r2SCAN run on C2GaSV4 (space group P-6m2) finished: CIELAB lightness = 77, CIELAB red-green coordinate a* = -2, CIELAB b* = 3, CIELAB chroma C* = 4
r2SCAN run on ScAg8 (space group I4/mmm) finished: CIELAB lightness = 78, CIELAB red-green coordinate a* = 13, CIELAB b* = -10, CIELAB chroma C* = 17
r2SCAN run on Ti2ZnN (space group P63/mmc) finished: CIELAB lightness = 75, CIELAB red-green coordinate a* = 4, CIELAB b* = -3, CIELAB chroma C* = 5
r2SCAN+rVV10 run on Tl3(SeH)4 (space group P-1) finished: CIELAB lightness = 60, CIELAB red-green coordinate a* = 10, CIELAB b* = 9, CIELAB chroma C* = 14
r2SCAN run on AuPtV6 (space group Pm-3) finished: CIELAB lightness = 84, CIELAB red-green coordinate a* = -1, CIELAB b* = 3, CIELAB chroma C* = 3
r2SCAN run on BaCa2Mg3 (space group P4/mmm) finished: CIELAB lightness = 83, CIELAB red-green coordinate a* = -5, CIELAB b* = 4, CIELAB chroma C* = 7
r2SCAN run on RhSSe2Y4 (space group P2/m) finished: CIELAB lightness = 63, CIELAB red-green coordinate a* = -8, CIELAB b* = -4, CIELAB chroma C* = 9
r2SCAN run on CaCuNi4 (space group P-6m2) finished: CIELAB lightness = 82, CIELAB red-green coordinate a* = 1, CIELAB b* = 5, CIELAB chroma C* = 5
r2SCAN run on MnCo4 (space group I4/m) finished: CIELAB lightness = 81, CIELAB red-green coordinate a* = -1, CIELAB b* = 2, CIELAB chroma C* = 2
r2SCAN run on Ga4Ti3Zn2 (space group C2/m) finished: CIELAB lightness = 72, CIELAB red-green coordinate a* = 1, CIELAB b* = 1, CIELAB chroma C* = 2
r2SCAN run on Mo4TaW3 (space group Immm) finished: CIELAB lightness = 80, CIELAB red-green coordinate a* = 1, CIELAB b* = 0.00, CIELAB chroma C* = 1
r2SCAN run on ZrNbNiP (space group P21/m) finished: CIELAB lightness = 75, CIELAB red-green coordinate a* = 0.00, CIELAB b* = 1, CIELAB chroma C* = 1
r2SCAN run on LaNiRhGaSn (space group P4/nmm) finished: CIELAB lightness = 78, CIELAB red-green coordinate a* = -1, CIELAB b* = 5, CIELAB chroma C* = 5
r2SCAN run on SrPd4SbAs2 (space group P4/mmm) finished: CIELAB lightness = 73, CIELAB red-green coordinate a* = -4, CIELAB b* = 9, CIELAB chroma C* = 10
r2SCAN run on Ge2Ir2Sm (space group P4/nmm) finished: CIELAB lightness = 76, CIELAB red-green coordinate a* = -2, CIELAB b* = 7, CIELAB chroma C* = 7
r2SCAN run on Mg5Pt6Zn (space group Cmmm) finished: CIELAB lightness = 82, CIELAB red-green coordinate a* = 2, CIELAB b* = 3, CIELAB chroma C* = 4
r2SCAN run on Al3Hf3NiZn2 (space group P-62m) finished: CIELAB lightness = 79, CIELAB red-green coordinate a* = -1, CIELAB b* = 3, CIELAB chroma C* = 3
r2SCAN+rVV10 run on ClNa3 (space group P4/mmm) finished: CIELAB lightness = 89, CIELAB red-green coordinate a* = -4, CIELAB b* = 1, CIELAB chroma C* = 4
r2SCAN run on Ga9In2Zn (space group P4/mmm) finished: CIELAB lightness = 94, CIELAB red-green coordinate a* = 0.00, CIELAB b* = -1, CIELAB chroma C* = 1
r2SCAN run on CaNi3Zn2 (space group P6/mmm) finished: CIELAB lightness = 81, CIELAB red-green coordinate a* = 1, CIELAB b* = 14, CIELAB chroma C* = 15
r2SCAN+rVV10 run on Al2BaSb2 (space group R-3m) finished: CIELAB lightness = 71, CIELAB red-green coordinate a* = -1, CIELAB b* = -4, CIELAB chroma C* = 4
r2SCAN+rVV10 run on S6Ta3Te2W (space group Imm2) finished: CIELAB lightness = 63, CIELAB red-green coordinate a* = -2, CIELAB b* = -3, CIELAB chroma C* = 3
r2SCAN run on Al4In3MgSr2 (space group P-4m2) finished: CIELAB lightness = 82, CIELAB red-green coordinate a* = 3, CIELAB b* = -2, CIELAB chroma C* = 4
r2SCAN run on AuPtSc2 (space group Fm-3m) finished: CIELAB lightness = 68, CIELAB red-green coordinate a* = 14, CIELAB b* = 28, CIELAB chroma C* = 31
r2SCAN run on Co4InTi3 (space group P4/mmm) finished: CIELAB lightness = 79, CIELAB red-green coordinate a* = 1, CIELAB b* = -1, CIELAB chroma C* = 2
r2SCAN+rVV10 run on As2Se (space group P-3m1) finished: CIELAB lightness = 81, CIELAB red-green coordinate a* = 0.00, CIELAB b* = -4, CIELAB chroma C* = 4
r2SCAN run on LaRu2Sn2 (space group I4/mmm) finished: CIELAB lightness = 72, CIELAB red-green coordinate a* = 0.00, CIELAB b* = 1, CIELAB chroma C* = 1
r2SCAN run on MgRh2Zr (space group P4/mmm) finished: CIELAB lightness = 75, CIELAB red-green coordinate a* = 3, CIELAB b* = 8, CIELAB chroma C* = 9
r2SCAN run on L12 Cu3Pt finished: CIELAB lightness = 83, CIELAB red-green coordinate a* = 1, CIELAB b* = 5, CIELAB chroma C* = 5
r2SCAN run on AlBaCa2 (space group P4mm) finished: CIELAB lightness = 81, CIELAB red-green coordinate a* = 2, CIELAB b* = 14, CIELAB chroma C* = 14
r2SCAN run on Sr2Au3In4Ga (space group P-4m2) finished: CIELAB lightness = 85, CIELAB red-green coordinate a* = 0.00, CIELAB b* = 14, CIELAB chroma C* = 14
r2SCAN run on RhAuBi2 (space group P-3m1) finished: CIELAB lightness = 84, CIELAB red-green coordinate a* = -1, CIELAB b* = 4, CIELAB chroma C* = 4